{"formula": "ordered Cd0.75Hg0.25S0.25Se0.75", "sg": "Amm2, No. 38", "xc": "r²SCAN", "mean distance from Hg to its 4 nearest neighbours [Å]": 2.644}
{"formula": "MgMnSi", "sg": "P4/nmm, No. 129", "xc": "GGA-PBEsol", "lattice constant a [Å]": 3.785, "lattice constant c [Å]": 6.328}
{"formula": "YAg2Al", "sg": "Fm-3m, No. 225", "case": "(110) surface, 11.9 Å slab", "xc": "GGA-PBEsol", "work function [eV]": 3.59}
{"formula": "CoPtNi3", "sg": "R3m, No. 160", "case": "(11-20) surface, 5.1 Å slab", "xc": "HSE", "remark": "doubtful: it includes the strain energy of another functional's geometry", "surface energy [J/m²]": 1.79}